Computed values

r²SCAN+rVV10 with HSE06 band edges run on AgCuGa₂Te₂Se₂ in C2, Ga vacancy, on the 2b lattice site at 0, 0.27, 0.5 (remark: further charges may be stable) finished: (2-/3-) triple acceptor level above the valence band = 0.70 eV, (2-/3-) triple acceptor level below the conduction band = 0.49 eV